HSE06 with spin–orbit coupling predicts that conduction-band electrons in Ba₅Cd₂O₂Sb₄ (C2/m) has a highest power factor over relaxation time (300 K) of 8.1 ×10¹⁰ W/(m K² s), a highest power factor over relaxation time (600 K) of 17 ×10¹⁰ W/(m K² s) and a highest power factor over relaxation time (900 K) of 24 ×10¹⁰ W/(m K² s).